We ran r²SCAN+rVV10 on Ag3AuGa4Te8 [P-4, no. 81] (temperature: 300) and found that its c-axis lattice thermal conductivity at 300 K from the Boltzmann transport equation with r2SCAN is 0.51 W m⁻¹ K⁻¹.